## β-Si3N4(0001) with surface group densities of 6.0 nm⁻² (OH) and 6.0 nm⁻² (NH), reaction OH* + EtOH → OEt* + H2O (EtOH = ethanol), 1.50 nm² surface unit cell, gas-phase pressure of 10 Pa
transition-state theory on rev-vdW-DF2//r²SCAN+rVV10 results
remark: this method missed its lab check on sticking probabilities; the slab has a lower form
log10 of the net rate per site in s⁻¹ at 150 °C, for this reaction in the absence of competing ones: -16.5
log10 of the net rate per site in s⁻¹ at 250 °C, for this reaction in the absence of competing ones: -13.5
log10 of the net rate per site in s⁻¹ at 350 °C, for this reaction in the absence of competing ones: -11.4
log10 of the net rate per site in s⁻¹ at 450 °C, for this reaction in the absence of competing ones: -9.8